Q: What does DD-PBE0 on HSE06 geometries give for the zirconium–vacancy complex (Zr_Al–V_Al) in wurtzite AlN in #186 (charge -1, spin 1/2, about C1 symmetry, nucleus: Al with 4 N at 1.87 to 1.90 Å, 1.87 Å from the atom with the most spin)?
A: The net spin on the atom (in its Voronoi cell) is 0.000 electrons.